Simulation summary

HSE06 hybrid DFT run on chalcopyrite CdGeP2 (I-42d, No. 122), under biaxial strain of +1.6% in the (110) plane finished: computed band gap = 1.58 eV; vs experiment: unstrained CdGeP2 (chalcopyrite, I-42d): band gap = 1.72 eV
optPBE-vdW run on La3YSc2O6 (C2/m), -0.5% uniaxial strain along [001] finished: DOS within ~0.4 eV of EF = 0.355 states/eV per atom
PET-OMat-S (machine-learned potential) run on Rb2K2CdP2 (R-3m, No. 166) finished: softest optical mode frequency at q = 0 (negative if unstable) = 44.86 1/cm
mBJ run on MgAl2PbO6 (R3, No. 146), at the lattice parameters of MgAl2GeO6 finished: computed band gap = 2.92 eV
GW (G0W0@PBE) run on C14H14N4O4 (P-1, No. 2), under 0.5 GPa finished: computed band gap = 4.16 eV
TASK run on LiScSn2O6 (R3, No. 146) finished: conduction-band effective mass = 0.48 m_0
TASK run on LiNbO3-type ZnGeO3 (R3c), at 1.5 GPa finished: computed minimum direct band gap = 3.215 eV
AM05 run on Sc2Ru4GaIn (P4/mmm) (remark: doubtful: it includes the strain energy of another functional's geometry) finished: heat of formation = -0.31 eV/atom
DFT (PBEsol) run on FeGe2 (P4/mmm), spins alternating (100) planes finished: net magnetic moment μ = 0.00 μ_B/atom
HISS run on Ba2PdNiSb2 (P-6m2, No. 187), under biaxial strain of +1.2% in the (0001) plane (remark: doubtful) finished: volume per atom = 29.6 Å³/atom
WC run on BaPb4Te5 (Immm) finished: volume per atom = 35.4 Å³/atom
DFT (PBEsol) run on MoIrSi (P-62m, No. 189) finished: volume per atom = 14.1 Å³/atom
HSEsol run on Sn2ZrS4Te2 (P-3m1, No. 164), under 2 GPa finished: DOS within ~0.2 eV of EF = 0.190 states/eV per atom
HSE06 hybrid DFT run on KNaCu2C4 (P4/mmm, No. 123) finished: computed minimum direct band gap = 2.718 eV, median energy of optical transitions = 5.718 eV
HSE06+D3(BJ) run on C6H9N5Pd (P-1), at 4 GPa (remark: doubtful) finished: reciprocal of the direction-averaged inverse hole effective mass = 2.536 m_0
DFT-LDA run on TaC (P6_3mc, No. 186), at the lattice parameters of TaN (remark: doubtful) finished: average vF = 3.900 10⁵ m/s
HSE06 hybrid DFT run on Ga4AlP5 (I-4m2, No. 119) finished: computed minimum direct band gap = 2.288 eV
WC run on Cu2InAlSe4 (Aem2, No. 39) (remark: doubtful: it includes the strain energy of another functional's geometry) finished: heat of formation = -0.43 eV/atom
r2SCAN meta-GGA run on Ge3O4 (Pbam), +1.12% shear strain between [100] and [010] finished: computed minimum direct band gap = 1.884 eV
DFT (PBEsol) run on Au2MgSiSeTe3 (P1, No. 1) finished: heat of formation = -0.20 eV/atom
SevenNet-0 (machine-learned potential) run on Mg2ScCrO6 (C2/m) finished: volume per atom = 10.7 Å³/atom
r2SCAN meta-GGA run on Hf3TiC2O2 (P-3m1, No. 164) finished: mass density = 11.28 g/cm3, average nearest-neighbor distance = 2.231 Å, lattice parameter along the a axis = 3.160 Å, lattice constant c = 21.76 Å, average distance from the O site to its 6 nearest neighbors = 2.371 Å
DFT (PBEsol) run on La8W2Te4SeS (C2/m, No. 12) finished: volume per atom = 30.1 Å³/atom
DFT (PBEsol) run on Hf3MoC2N2 (R-3m, No. 166) finished: heat of formation = -1.28 eV/atom
r2SCAN meta-GGA run on Hf3NbO8 (P-4m2), -2.25% biaxial strain in the (001) plane (remark: doubtful) finished: strain energy per atom = 23.00 meV atom⁻¹
DFT-LDA run on C13H6F3I2N (P2_12_12_1, No. 19) finished: conduction-band effective mass = 4.12 m_0
DFT (PBEsol) run on Co3Cu2Ni (C2/m, No. 12) finished: mass density = 9.309 g/cm3, average nearest-neighbor distance = 2.453 Å, lattice parameter along the a axis = 8.337 Å, unit cell dimension b = 2.464 Å, lattice constant c = 6.998 Å, angle between the a and c axes of the conventional cell = 115.9 degrees
HSE06+D3(BJ) run on IrSeBr (Pmmn, No. 59), under 1 GPa finished: computed band gap = 0.70 eV
HSE06 hybrid DFT run on Sr2IrInO6 (C2/m, No. 12), +1.5% (001) biaxial strain, out-of-plane dimension fixed finished: net magnetic moment μ = 0.20 μ_B/atom
HSE12s run on Li2LaSi2 (P4/mmm, No. 123) finished: computed band gap = 0.00 eV
HSE06 hybrid DFT run on PtNiAl2 (P4/mmm, No. 123) finished: computed band gap = 0.00 eV
MACE-MPA-0+D3(BJ) (machine-learned potential) run on SrAl2SnO6 (P-3m1, No. 164) (remark: without LO-TO splitting) finished: highest optical phonon frequency at Γ = 898 1/cm